compound & space group & case & functional & remark & result \\
\hline
amorphous In-Zn oxide (In:Zn = 5:1) & - & In atom (bonded to 5 O and 1 H; to 5 O without the defect; 2.18 Å from the defect) at an O vacancy holding two H (charge 0; as two H on metals; the missing O was bonded to 3 In; nearest metals In at 2.0 Å, In at 2.1 Å, In at 2.2 Å, In at 3.3 Å and Zn at 3.3 Å) & HSE06 on r2SCAN geometries & such values missed their lab check, which had only other elements; a learned potential made the glass & ¹¹⁵In C_Q 308 MHz \\
amorphous In-Ga-Zn oxide (In:Ga:Zn = 1:3:2) & - & random atom, defect-free & r2SCAN ΔSCF & not checked against measurements; a learned potential made the glass & mean shift in O 1s core-electron binding energy (ΔCEBE) across 64 sites, measured from the oxygen average in the defect-free film 0.00 eV; O 1s core-level shift (CLS) from the mean O 1s BE of the defect-free film, minimum across 64 sites -0.83 eV; O 1s core-level shift (CLS) from the mean O 1s BE of the defect-free film, maximum across 64 sites 0.94 eV; site-to-site variation (1σ) in the O 1s core-level shift across 64 sites 0.39 eV; O 1s XPS binding energy shift from the oxygen average of the defect-free film, mean of the 17 sites coordinated to 2 Ga and 1 Zn 0.18 eV; O 1s core-level shift (CLS) averaged over the 7 sites with 3 Ga as bonded neighbours and referenced to the mean O binding energy in the defect-free film 0.43 eV \\
clean m-ZrO$_{2}$($\bar{1}$11) & - & ligand transfer O* + SiF4 → O-SiF3* + F*, which hands F to a top Zr atom (originally bonded to 6 O), 1.33 nm² cell & r2SCAN+rVV10 & not checked against measurements; a higher saddle may lie on the way; the saddle covers only a later part of the step; the saddle covers only part of the step & reverse activation energy 0.24 eV \\
rutile SnO2 & P42/mnm & Mn on Sn's site, charge 0, spin 3/2, about D2h symmetry, nucleus: Mn with 6 O at 1.94 to 1.96 Å, part of the defect and with the most spin & DD-PBE0 on HSE06 geometries & not checked against measurements & e²Qq/h (⁵⁵Mn) -7.60 MHz \\
NH$_{2}$ adsorbed on N-precovered (7.9 nm⁻²) Si-terminated TaSi$_{2}$(10$\bar{1}$2) & - & 1.53 nm² cell & rev-vdW-DF2 & the surface itself rearranges; the search may have missed a lower arrangement of the layer; may include a further rebuilding of the surface & net charge of the adsorbed species by Bader analysis -0.79 e; ΔWF on adsorption -0.26 eV; highest harmonic vibrational frequency of the adsorbate 3385 cm^-1 \\
uncovered (111) face of rhodium & - & C atom (bonded to H and 2 C, and to Rh of the surface; one of 6 alike) of intact adsorbed CoCp2, coverage 1.01 per nm² & r2SCAN ΔSCF on r2SCAN+rVV10 geometries & not checked against measurements; partly dissociated, with a bond stretched by over 18%; includes a rearrangement of the slab & C 1s BE shift from C with 4 bonded H neighbors in CH$_{4}$ vapor (WF of the adsorbate-free surface added) -1.48 eV; carbon 1s chemical shift (initial-state part, relative to carbon bonded to 4 H in CH$_{4}$ vapour, after adding the work function of the surface without adsorbates) 2.67 eV; final-state (FS) term of the C 1s CLS (ref. C bound to 4 H in CH$_{4}$ gas, adsorbate-free surface WF added) -4.15 eV \\
dicobalt hexacarbonyl tert-butylacetylene adsorbed on hydroxylated monoclinic HfO2(-111), with 2.3 terminal OH, 2.3 bridging OH and 2.3 H2O per nm² & - & coverage 0.76 per nm², intact & HSE06-D3//r2SCAN+rVV10 & not checked against measurements & adsorption energy (negative if bound) -1.06 eV \\
model structure 3 for the SiO$_{2}$-on-Si(001) system & - & O atom (bonded to 2 Si at 1.62 to 1.63 Å with an angle of 137°; 3.5 Å from the defect's centre; 3.0 Å into the amorphous SiO2 from the interface) at a Si dangling bond (backed by three Si, a centre of the Pb family) with added NH2 (charge 0; 0.1 Å into the amorphous SiO2 from the interface) in a stack & PBEsol ΔSCF on HSE06 geometries & atoms' shifts narrowly missed their lab check; one small model of the interface & ΔE$_{B}$(O 1s) referenced to the average line position inside the a-SiO$_{2}$ layer without the defect -0.08 eV; oxygen 1s chemical shift excluding final-state screening, referred to the average photoemission line inside the amorphous SiO$_{2}$ film without the defect 0.07 eV; final-state relaxation component of the oxygen 1s photoemission shift from the average line inside the amorphous SiO$_{2}$ before the defect is introduced -0.15 eV \\
InP & - & phosphorus–vacancy complex (PIn–VIn), charge -1, atom: In with 4 P at 2.52 to 2.60 Å, 4.0 Å from the defect & r2SCAN ΔSCF & such values missed their lab check, which had only other elements; one k-point can split like atoms by about 0.3 eV & In 3d XPS chemical shift relative to the defect-free host -0.55 eV; initial-state component of the indium 3d XPS chemical shift, referenced to the defect-free host -0.53 eV; final-state contribution to the In 3d core-level shift relative to the perfect crystal -0.02 eV \\
SnS-type monolayer SiGeSe$_{2}$ with Si and Se in the upper half and Ge and Se in the lower half & - & in a form that is relaxed from a start with the two planes slid opposite ways, and the metals close together between the chalcogens, on the polar form's lattice & r2SCAN+rVV10 & not checked against measurements; the gap closes away from the polar form, so it's sensitive to the k-mesh & energy difference ΔE relative to the polar phase -304.21 meV per 4-atom cell \\
WN & Pm$\bar{3}$m & antimony substituting for nitrogen (SbN) & optB86b-vdW on r2SCAN geometries & not checked against measurements & solution energy of Sb relative to bulk Sb and N$_{2}$ 7.47 eV \\
the reaction Ir(CH2CHCH2)(CO)* → Ir(CO)* + CH2CHCH2* on Ir(100) & - & - & rev-vdW-DF2 & this method missed its lab check & E$_{a}$ from the adsorbed reactant 0.35 eV \\
silicon-rich hydrogenated amorphous silicon nitride (SiN:H) with 13% H (modelled as Si52N56H16) & - & one NH3 molecule, at one cell's lowest site, centred 1.14 Å from the nearest atom of the undisturbed glass, closest contact H to N 1.72 Å, at rest & r2SCAN+rVV10 & the glass is a bond-switching model; bonds of the glass change; for the intact gas, which may also react with the glass & guest harm. vib. freq. (highest, glass fixed) 3380 cm^-1; harmonic vibrational frequency of the guest's 2nd highest mode with the glass atoms frozen 3230 cm^-1; 3rd highest guest harmonic frequency in the frozen-host approximation 2530 cm^-1; 4th highest harmonic frequency of the guest (host atoms fixed) 1570 cm^-1; 5th highest harmonic frequency of the guest (host atoms fixed) 1530 cm^-1; 6th highest harmonic frequency of the guest (host atoms fixed) 1400 cm^-1 \\
the gas-phase abstraction Sn(CH3)4 + NH2 → Sn(CH2)(CH3)3 + NH3 & - & - & transition-state theory with Eckart tunneling on PW6B95-D3(BJ)//ωB97X-D3(BJ) & - & decadic logarithm of the reaction rate constant in cm³ per molecule per second at 100 °C in the high-pressure limit -15.4; decadic logarithm of the reaction rate constant in cm³ per molecule per second at 200 °C in the high-pressure limit -14.9; decadic logarithm of the reaction rate constant in cm³ per molecule per second at 300 °C in the high-pressure limit -14.5; decadic logarithm of the reaction rate constant in cm³ per molecule per second at 400 °C in the high-pressure limit -14.2 \\
excess Ir atom in non-crystalline Al$_{2}$SiO$_{5}$ & - & charge +3, mean over cells' lowest sites & DFT-r2SCAN & a learned potential made the glass & atoms-in-molecules (AIM) charge on Ir 1.42 e; net spin moment 0.0 μB \\
wet-etch reaction in which NH$_{2}$O⁻(aq) breaks the Si-Si bond of silicon native oxide modeled as a SiH(OSiH$_{3}$)(SiH$_{3}$)-SiH$_{3}$ cluster & - & 3 further explicit waters, etchant at 1 mol/L, associative path & ωB97M-V/C-PCM//B3LYP-D4 & this method missed its lab check & Gibbs free energy difference ΔG at 25 °C of transition state 1 (Si-O formation accompanied by H transfer) with respect to the sum of the isolated reactants 13.1 kJ mol⁻¹; relative free energy ΔG of the adduct IM1 at 25 °C (separated reactants taken as zero) -25.1 kJ mol⁻¹; ΔG(TS2, Si–Si cleavage) vs. separated reactants at 25 °C 20.9 kJ mol⁻¹; Gibbs free energy change at 25 °C from the separated reactants to the second intermediate, with the bond broken and a new group bonded to the central atom -2.6 kJ mol⁻¹; Gibbs free energy change at 25 °C from the isolated reactants to the third transition state (transfer of hydrogen) 23.1 kJ mol⁻¹; Gibbs energy ΔG of the post-reactive complex relative to the reactants at infinite separation (25 °C) -122.3 kJ mol⁻¹ \\
alpha-Al2O3 & R-3c & Ta on Al's site, charge -1, spin 3/2, about C3 symmetry, nucleus: Al with 6 O at 1.87 to 1.99 Å, 2.69 Å from the atom with the most spin & DFT-HSE06 & the isotropic part lacks core polarization & smallest-magnitude principal component of A(²⁷Al) -0.55 MHz; principal ²⁷Al hyperfine coupling of second-largest magnitude -3.90 MHz; principal ²⁷Al hyperfine coupling of largest magnitude -3.90 MHz \\
fluorinated anatase TiO2(001), with 4.7 terminal F per nm² & - & recoil ejection of O from the surface, kick along the outward normal to the O atom, which has 3 O-Ti bonds to the surface and lies 1.90 Å below the highest atom, 1.28 nm² cell at 0 K & r2SCAN molecular dynamics & not checked against measurements; from the kinematics of one elastic head-on hit from behind, so not a sputtering threshold & He ion energy at which the maximum energy transfer equals the threshold recoil energy 20.7 eV; Ne ion energy at which the maximum energy transfer equals the threshold recoil energy 13.4 eV; Ar ion energy at which the maximum energy transfer equals the threshold recoil energy 16.2 eV; Kr ion energy at which the maximum energy transfer equals the threshold recoil energy 24.6 eV; Xe ion energy at which the maximum energy transfer equals the threshold recoil energy 34.2 eV; threshold electron energy for knock-on ejection 88.9 keV \\
GaN & - & iron–lithium complex (FeGa–LiGa), charge -2, Cs symmetry, local vibrational mode: the 5th highest of 9, mainly a stretch of N-Li, in a phonon gap & DFT-r2SCAN & its lab check passed, but had no case like this & harmonic ¹⁴N → ¹⁵N isotope shift for an N atom 2.03 Å from the defect Li atom -7.6 cm^-1 \\
amorphous In-Zn oxide (In:Zn = 1:1) & - & Zn atom (with a share of the trapped electrons; neighbours O at 1.92 and 2.06 Å; nearest metal Zn at 2.54 Å; 2.66 Å from the defect) at an O vacancy holding one H (charge -1; as H on metal; the missing O was bonded to 1 In and 3 Zn; nearest metals Zn at 2.2 Å, Zn at 2.2 Å, Zn at 2.2 Å, In at 2.3 Å and Zn at 2.7 Å) & DFT-r2SCAN & not checked against measurements; a learned potential made the glass; it may ionize in a larger cell; metals trap two of the electrons, and in HSE06 such forms are almost never as stable as charge +1; without the cell's charged background, about 0.2 eV higher per unit of positive charge; with the core hole its sign may differ & initial-state Zn 1s core-level binding energy shift relative to the Zn average in the defect-free film 1.38 eV; initial-state Zn 1s core-level binding energy shift relative to the same atom in the defect-free structure 1.29 eV \\
anatase TiO2 with 4 Zn for Ti and 8 Sb for Ti in 12 formula units & - & lowest arrangement found, stress-free, space group Cm & DD-PBE0 on r2SCAN+rVV10 geometries & not checked against measurements & computed bandgap 2.83 eV \\
B on Si's site with added H near the interface of pseudomorphic Si0.75Ge0.25 on Si(001) & - & 3.4 Å into the Si0.75Ge0.25 from interface 1 & TASK & one site in one model; shallow levels aren't counted & charge state with the lowest formation energy at every Fermi level in the Si$_{0.75}$Ge$_{0.25}$ gap 0.00 e \\
a single Co adatom on monolayer WSe2 under 3% of biaxial tension & - & - & r2SCAN+rVV10 & this method missed its lab check on barriers; the adatom is metastable, as it's lower once it enters or rearranges the surface; assumes that the spin changes freely along the path & adatom migration barrier for hopping in the most favourable direction 0.727 eV \\
Al2SbAs & P-4m2 & C on As's site, an ordered alloy, in the growth that favours it most, with chemical potentials relative to the elements of 0 eV for C and -0.82 eV for As & r2SCAN+rVV10 with HSE06 band edges & not checked against measurements & E$_{f}$(q = -1, E$_{F}$ = E$_{VBM}$) 2.12 eV; formation energy ΔE$_{f}$ with the Fermi level at the center of the bandgap 1.45 eV \\